First-principles data

Mg3Rh3Zn (Cmmm) by r²SCAN => states at the Fermi level per eV per atom of its element (Rh 4d) 0.47, states at the Fermi level per eV per atom of its element (Zn 3d) 0.015
Sc<sub>2</sub>Ni<sub>12</sub>Ge<sub>7</sub> (P-6) by r²SCAN => states at the Fermi level per eV per atom of its element (Sc 3d) 0.65, states at the Fermi level per eV per atom of its element (Ni 3d) 0.37, states at the Fermi level per eV per atom of its element (Ge 4s) 0.027, states at the Fermi level per eV per atom of its element (Ge 4p) 0.22
Co<sub>2</sub>Si<sub>3</sub>P (P-4m2) by r²SCAN => states at the Fermi level per eV per atom of its element (Co 3d) 0.30, states at the Fermi level per eV per atom of its element (Si 3p) 0.13, states at the Fermi level per eV per atom of its element (P 3p) 0.12
Ra3In2Bi4 (C2/m) by r2SCAN+rVV10 => states at the Fermi level per eV per atom of its element (Ra 6d) 0.056, states at the Fermi level per eV per atom of its element (In 5s) 0.10, states at the Fermi level per eV per atom of its element (In 5p) 0.081, states at the Fermi level per eV per atom of its element (Bi 6s) 0.013, states at the Fermi level per eV per atom of its element (Bi 6p) 0.14